formula; case; theory; remark; In 3d core-level shift (CLS) from the mean In binding energy in the pristine film [eV]
InGaZnO4 (amorphous); "In atom (neighbours O at 2.09, 2.09, 2.15, 2.17 and 2.23 Å; nearest metal Ga at 3.20 Å; 2.42 Å from the defect) at interstitial H (charge +1; as a hydroxyl; nearest metals In at 2.4 Å, In at 2.6 Å, Ga at 2.9 Å, In at 3.0 Å and Ga at 3.1 Å)"; HSE06 ΔSCF on r2SCAN geometries; "not checked against measurements; a learned potential made the glass; without the cell's charged background, about 0.2 eV higher per unit of positive charge"; 0.48